DFT results

r2SCAN gives La2HfIr4Si3 (No. 115) a real part of the dielectric function at 633 nm of 7.8 and an imaginary part of the relative permittivity at 633 nm of 13.

r2SCAN gives Ni4Pt4Ga (No. 139) a net magnetization of 0.36 T and a spin polarization at EF of -58 %.

r²SCAN+rVV10 gives C13H8ClF2NO (P-1) a cell volume per atom of 10.2 Å3/atom.

r2SCAN predicts that IrPtGe2 (No. 26) has a real part of the dielectric function at 633 nm of 12 and an imaginary part of the relative permittivity at 633 nm of 18.

r²SCAN+rVV10 predicts that SrAcAgSe3 (No. 11) has an average Ag Bader charge of 0.14 e, an average Sr Bader charge of 1.54 e, an average Ac Bader charge of 1.98 e and an average Se Bader charge of -1.22 e.

r2SCAN gives L10 Ni2FeGa a R at λ = 450 nm of 57 %, a R at λ = 550 nm of 57 %, a R at λ = 633 nm of 53 % and a R at λ = 650 nm of 51 %.

r2SCAN predicts that Hf2Pd9Sb (No. 123) has a maximum ρλ over the transport axes of 67.1 ×10⁻¹⁶ Ω m².

r2SCAN predicts that YHfZr2P4 (No. 10) has an average Y Bader charge of 1.74 e, an average Hf Bader charge of 1.85 e, an average Zr Bader charge of 1.77 e and an average P Bader charge of -1.78 e.